C11b MoSi₂ with P substituted on Mo sites at the (114)[11̄0] symmetric tilt grain boundary, one segregated atom for every 0.81 nm² of boundary | RPBE (remark: not checked against measurements; the solute relaxes over 1 Å off that site) | segregation energy from a substitutional site in bulk MoSi2 (negative if bound) (most stable site) -2.45 eV